Calculated properties

With PBEsol, we obtain for the (11-20) facet of Ti2Co3Al2 intermetallic (R3m) (4.1 Å thick) a net spin moment of 0.3 Bohr magnetons per atom.
With HSEsol, we obtain for the (110) facet of Ti4CoZn3 intermetallic (P4/mmm) (6.4 Å thick) a net spin moment of 0.4 Bohr magnetons per atom.
Calculations on the (11-20) facet of lithium radium iron fluoride LiRaFeF6 (P312) (10.6 Å thick) with PBEsol yield a net spin moment of 0.6 Bohr magnetons per atom.
With r2SCAN, we obtain for the hafnium titanium iridium oxide Hf2TiIrO8 (Cmm2) a net spin moment of 0.1 Bohr magnetons per atom.
Calculations on the (10-11) facet of divanadium trisulfide (R-3c) (7.0 Å thick) with PBEsol (remark: doubtful) yield a net spin moment of 0.1 Bohr magnetons per atom.
With PBEsol, we obtain for a thin (0001)-oriented layer of CoPd intermetallic (approx. thickness: 8 Å, orientation: {111} (parent cubic basis), substitution: Ag for outermost Pd) a net spin moment of 0.9 Bohr magnetons per atom.
Calculations on the (010) surface of CoNi3Al3 (Imm2) (8.8 Å film) with PBEsol yield a net spin moment of 0.2 Bohr magnetons per atom.
Calculations on the magnesium cobalt oxide MgCoO3 (R-3) with vdW-DF yield a net spin moment of 0.2 Bohr magnetons per atom.